Compound & Symmetry & Case & Functional & Remark & Energy of substitution [eV] \\
\hline
Cd$_{3}$HgTe$_{4}$ & I$\bar{4}$2m & aluminum substituting for cadmium (Al$_{\mathrm{Cd}}$) (site 2 of 2), sublattice concentration 1/15 & LDA & doubtful: it includes the strain energy of another functional's geometry & 0.37 \\
La$_{2}$Pt$_{3}$GaSi$_{4}$ & C222 & lutetium substituting for lanthanum (Lu$_{\mathrm{La}}$), sublattice concentration 1/6 & PBEsol & - & 0.83 \\
defect stannite ZnGa2Se4 & I-42m & Ge substituting for Ga, 1 in 10 & HSE06 & doubtful: it includes the strain energy of another functional's geometry & 2.02 \\
TaNbC$_{2}$ & P$\bar{3}$m1 & boron substituting for carbon (B$_{\mathrm{C}}$) (next to 4 Nb and 1 Ta), sublattice concentration 1/16 & r2SCAN & doubtful & 0.58 \\